First-principles data

r²SCAN-D4//ωB97X-D3(BJ) predicts that gaseous IrCl3(NH2)⁻ (triplet, anion of: amidotrichloroiridium) (remark: a ground state's spin is unsure) has an electronic energy of the singlet relative to the triplet of 0.17 eV.

PBE0-D3(BJ)//ωB97X-D3(BJ) gives gaseous Se(SiMe3)⁺ (triplet, cation of: (trimethylsilyl)selenium) (remark: the singlet is spin-contaminated, so the true gap is probably about twice this) an electronic energy of the singlet relative to the triplet of 0.38 eV.